Computed values

compound & space group & case & functional & remark & result \\
\hline
orthorhombic silver zinc tin sulfide & Pmc2$_1$ & - & PET-OMat-S (machine-learned potential) & - & Debye temperature Θ$_D$ from the average sound velocity 216.6 K \\
tetragonal trititanium aluminide & I4/mmm & substitutional Zn impurity at the Al site, substituted fraction x = 1/9 & TM & - & near-Fermi-level density of states (DOS, window half-width ≈ 0.4 eV) 1.070 states/eV per atom \\
Mg3ZnHgSTe4 & Cm & - & DFT-HSE06 & - & cell volume per atom 30.9 Å^3/atom \\
cubic MgCu$_4$In & F-43m & substitutional Zn impurity at the In site, substituted fraction x = 1/4 & DFT-r2SCAN & - & substitution energy E$_{sub}$ 0.44 eV \\
GaAl3N3As & P3m1 & (11-20) surface, 6.5 Å film & DFT-r2SCAN & - & E$_{vac}$ − E$_{CBM}$ 3.61 eV \\
GeSi2C2Sn & P63mc & Sb substituting for Sn, 1 in 8 & HSE03 & - & near-Fermi-level density of states (DOS, window half-width ≈ 0.4 eV) 0.146 states/eV per atom \\
Cu3AsS3Se & Cm & - & DFT-r2SCAN & - & unit cell dimension a 13.01 Å; cell parameter along the b axis 15.02 Å; length of lattice vector c 7.572 Å \\
trigonal Ga$_3$AlSe$_2$S$_2$ & P3m1 & neutral Ga antisite on the Al site, 32-atom cell, μ$_i$ = μ$_i$(pure element) & r2SCAN+D3(BJ) & - & E$_{form}$ 0.45 eV \\
rhombohedral ZnGaAsS & R3m & (11-20) surface, slab thickness = 17.6 Å & PET-OMAD-S (machine-learned potential) & - & surface energy σ 0.54 J/m^2 \\
rhombohedral Mg$_2$Cd$_2$S$_3$Te & R3m & (11-20) surface, slab thickness = 8.4 Å & DFT-HSE06 & - & surface energy σ 0.36 J/m^2 \\
trigonal InGa$_3$P$_3$Sb & P3m1 & - & r2SCAN+rVV10+SOC & doubtful: it includes the strain energy of another functional's geometry & E$_f$ -0.32 eV per atom \\
rhombohedral CsNaTlBi & R3m & - & DFT-r2SCAN & - & hole effective mass (harmonic mean over directions) 0.397 m₀ \\